TaNb2As (space group I-4)
functional: DFT-r2SCAN
electrons per atom (filled shells, Ta 5d): 4.0
band centre from the Fermi level (filled shells, Ta 5d): -2.31 eV
electrons per atom (filled shells, Nb 4d): 4.3
band centre from the Fermi level (filled shells, Nb 4d): -2.27 eV
electrons per atom (filled shells, As 4s): 1.4
band centre from the Fermi level (filled shells, As 4s): -12.68 eV

triclinic C₁₃H₁₄N₂O₂ (space group P-1, No. 2)
functional: r2SCAN+rVV10
electrons per atom (filled shells, N 2p): 3.3
band centre from the valence band top (filled shells, N 2p): -6.16 eV

rhombohedral BiSbTe₃ (space group R3m, No. 160)
functional: r2SCAN+rVV10
electrons per atom (filled shells, Bi 6s): 2.0
band centre from the valence band top (filled shells, Bi 6s): -11.05 eV
electrons per atom (filled shells, Bi 6p): 2.6
electrons per atom (filled shells, Sb 5s): 1.9
band centre from the valence band top (filled shells, Sb 5s): -8.98 eV
electrons per atom (filled shells, Sb 5p): 2.7

rhombohedral Ca₂IrGa₃ (space group R-3m, No. 166)
functional: DFT-r2SCAN
electrons per atom (filled shells, Ir 5d): 8.3
band centre from the Fermi level (filled shells, Ir 5d): -2.53 eV
electrons per atom (filled shells, Ga 4s): 1.2
band centre from the Fermi level (filled shells, Ga 4s): -6.66 eV
electrons per atom (filled shells, Ga 4p): 2.6
band centre from the Fermi level (filled shells, Ga 4p): -3.04 eV

trigonal SbTe (space group P-3m1, No. 164)
functional: r2SCAN+rVV10
electrons per atom (filled shells, Te 5p): 4.2
band centre from the Fermi level (filled shells, Te 5p): -3.23 eV

orthorhombic HfGaGe (space group Cmcm, No. 63)
functional: DFT-r2SCAN
electrons per atom (filled shells, Hf 5d): 3.2
band centre from the Fermi level (filled shells, Hf 5d): -2.61 eV
electrons per atom (filled shells, Ga 4s): 1.0
band centre from the Fermi level (filled shells, Ga 4s): -6.25 eV
electrons per atom (filled shells, Ga 4p): 2.1
band centre from the Fermi level (filled shells, Ga 4p): -3.37 eV

monoclinic Rb₂Pu₂O₇ (space group P2₁/c, No. 14)
functional: r2SCAN+U
electrons per atom (filled shells, Rb 4p): 5.9
band centre from the valence band top (filled shells, Rb 4p): -9.58 eV
electrons per atom (filled shells, Pu 6d): 1.6
band centre from the valence band top (filled shells, Pu 6d): -3.55 eV
electrons per atom (filled shells, Pu 5f): 4.7
band centre from the valence band top (filled shells, Pu 5f): -2.07 eV

rhombohedral PbEuBr₄ (space group R-3m, No. 166)
functional: r2SCAN+rVV10
electrons per atom (filled shells, Pb 6s): 1.9
band centre from the Fermi level (filled shells, Pb 6s): -9.24 eV
electrons per atom (filled shells, Pb 6p): 1.3
electrons per atom (filled shells, Eu 5d): 1.2
electrons per atom (filled shells, Eu 4f): 7.0
band centre from the Fermi level (filled shells, Eu 4f): -0.19 eV